Computed values

[PBEsol] Zn2HgSn (Cm): formation energy = 0.10 eV per atom
[PET-OMAD-S (machine-learned potential)] PbZnTe2 (P-4m2): formation energy = -0.18 eV per atom
[r2SCAN] HfWO5 (I4mm): formation energy = -2.74 eV per atom
[LDA] Ba2PbBi2 (Cmc21): formation energy = -0.79 eV per atom